Simulation summary

Compound & Space group & Case & Functional & Remark & Result \\
\hline
Zr4CuP & P4/mcc & - & optB88-vdW & - & density of states within about 0.4 eV of the Fermi energy 0.938 states/eV per atom \\
ordered In0.6Al0.4As & No. 12 & In_Al (q = 0) defect, periodic cell with 30 atoms & r²SCAN+D4 & - & density of states within about 0.4 eV of the Fermi energy 0.436 states/eV per atom \\
Hf1 Pd9 Sn2 & No. 123 & Sb_Sn defect, 1 out of 4 & r²SCAN+D3(BJ)-ATM & - & density of states within about 0.4 eV of the Fermi energy 0.254 states/eV per atom \\
Rh2PtCuAl8 & C222 & - & TM & - & density of states within about 0.4 eV of the Fermi energy 0.407 states/eV per atom \\
In3 Ir1 Pd1 Ti3 & No. 174 & Mo_Ti defect, 1 out of 9 & DFT-PBEsol & - & density of states within about 0.4 eV of the Fermi energy 0.688 states/eV per atom \\
Ag4 Bi1 Sb1 & No. 216 & Sn_Bi defect, 1 out of 4 & DFT-r2SCAN & doubtful & density of states within about 0.4 eV of the Fermi energy 0.371 states/eV per atom \\
Mg5Ag2Zn & Pbam & neutral Zn vacancy, 32-atom cell & DFT-PBEsol & - & density of states within about 0.4 eV of the Fermi energy 0.312 states/eV per atom \\
Mn2Fe3 & P4/mmm & - & MVS & - & density of states within about 0.4 eV of the Fermi energy 0.802 states/eV per atom; degree of spin polarisation around EF -60.47 %; largest local magnetic moment (spin contribution) 3.534 Bohr magnetons \\
Si8 Ti3 W1 & No. 21 & Ge_Si defect (next to 9 Si, 4 Ti and 1 W), 1 out of 16 & DFT-r2SCAN & - & density of states within about 0.4 eV of the Fermi energy 0.324 states/eV per atom \\
HfNi2ZnAl4 & I4/mmm & neutral Ni-on-Zn antisite, 32-atom cell & DFT-HSE06 & - & density of states within about 0.4 eV of the Fermi energy 0.306 states/eV per atom \\
Au6 Cu1 In3 & No. 148 & - & r²SCAN+SOC & - & density of states within about 0.4 eV of the Fermi energy 0.302 states/eV per atom \\
Au8 Pd3 & No. 12 & v_Au (q = 0) defect (site 1 of 4), periodic cell with 33 atoms & DFT-HSE06 & - & density of states within about 0.4 eV of the Fermi energy 0.229 states/eV per atom \\
C15 TiCo2 & - & - & SOGGA & - & density of states within about 0.4 eV of the Fermi energy 1.382 states/eV per atom \\
Al1 C1 Nb3 & No. 63 & v_Nb (q = 0) defect (15-fold site), periodic cell with 30 atoms & DFT-r2SCAN & - & density of states within about 0.4 eV of the Fermi energy 0.495 states/eV per atom \\
Au5 Ca6 Pd1 & No. 65 & - & DFT-PBEsol & - & density of states within about 0.4 eV of the Fermi energy 0.553 states/eV per atom; shear modulus (VRH average) 24.33 GPa; Young's modulus (Voigt–Reuss–Hill average) 64.05 GPa; polycrystalline Poisson's ratio ν (Hill average) 0.316; speed of sound (longitudinal, polycrystalline) 3.320 km s⁻¹; polycrystalline shear wave velocity 1.721 km s⁻¹ \\
S1 Se3 Ta1 W1 & No. 187 & Bi_Ta defect, 1 out of 6 & DFT-HSE06 & - & density of states within about 0.4 eV of the Fermi energy 0.266 states/eV per atom \\
Ru7CuAl6 & P4/mmm & - & HISS & - & density of states within about 0.4 eV of the Fermi energy 0.615 states/eV per atom \\
Co3 Ir3 Rh3 Ta1 V2 & No. 2 & - & DFT-PBEsol & - & density of states within about 0.4 eV of the Fermi energy 0.751 states/eV per atom; shear modulus (VRH average) 180.3 GPa; Young's modulus (Voigt–Reuss–Hill average) 451.3 GPa; frequency of the highest optical mode at Γ in the computed cell 274.0 cm^-1; VIrRhCo–TaIrRhCo mixing energy (Pmmm endmembers as reference) 13.35 meV atom⁻¹; polycrystalline Poisson's ratio ν (Hill average) 0.252 \\
Al2 La1 Si1 Zn1 & No. 107 & - & DFT-HSE06 & - & density of states within about 0.4 eV of the Fermi energy 0.389 states/eV per atom \\
ordered Hf0.5Ti0.5WO4 & No. 44 & - & DFT-r2SCAN & - & density of states within about 0.4 eV of the Fermi energy 0.382 states/eV per atom \\
Ga2 Pd9 Ta1 & No. 123 & Hg_Ga defect, 1 out of 8 & DFT-r2SCAN & - & density of states within about 0.4 eV of the Fermi energy 0.476 states/eV per atom \\
Ni3 Pd1 Sc4 & No. 166 & - & DFT-PBEsol & - & density of states within about 0.4 eV of the Fermi energy 0.689 states/eV per atom \\
Mg2Cu3Ge & R-3m & Si substituting for Ge, 1 in 4 & TM & - & density of states within about 0.4 eV of the Fermi energy 0.262 states/eV per atom \\
Ga4 Ir3 Pd1 Y2 & No. 115 & Pd_Ir (q = 0) defect (4-fold site), periodic cell with 30 atoms & DFT-r2SCAN & - & density of states within about 0.4 eV of the Fermi energy 0.546 states/eV per atom \\
Ag1 S6 Ti3 & No. 163 & Se_S defect, 1 out of 24 & DFT-HSE06 & - & density of states within about 0.4 eV of the Fermi energy 0.332 states/eV per atom \\
Ge2 Zr3 & No. 127 & Hf_Zr defect (6-fold site), 16.7% Hf doping & optB88-vdW & - & density of states within about 0.4 eV of the Fermi energy 0.727 states/eV per atom \\
Ag1 Ca1 Cu4 & No. 216 & - & DFT-HSE06 & - & density of states within about 0.4 eV of the Fermi energy 0.323 states/eV per atom \\
ordered W1.5Mo0.5CuAl5 & No. 123 & Pb_Al defect (next to 6 Al, 2 Cu, 1 Mo and 3 W), 1 out of 20 & DFT-HSE06 & - & density of states within about 0.4 eV of the Fermi energy 0.125 states/eV per atom \\
In5N2As2Sb & Cm & neutral In vacancy (site 1 of 5), 30-atom cell & DFT-HSE06 & - & density of states within about 0.4 eV of the Fermi energy 0.228 states/eV per atom \\
Al4 C6 Hf2 Zr1 & No. 166 & - & BLYP & - & density of states within about 0.4 eV of the Fermi energy 0.132 states/eV per atom \\
C1 Si1 Ti1 V1 & No. 25 & - & DFT (LDA) & - & density of states within about 0.4 eV of the Fermi energy 0.669 states/eV per atom \\
Cd1 Ga3 V1 Zn2 & No. 12 & - & DFT-PBEsol & - & density of states within about 0.4 eV of the Fermi energy 0.324 states/eV per atom; shear modulus (VRH average) 57.71 GPa; Young's modulus (Voigt–Reuss–Hill average) 145.0 GPa; frequency of the highest optical mode at Γ in the computed cell 274.8 cm^-1; polycrystalline Poisson's ratio ν (Hill average) 0.256; speed of sound (longitudinal, polycrystalline) 4.911 km s⁻¹ \\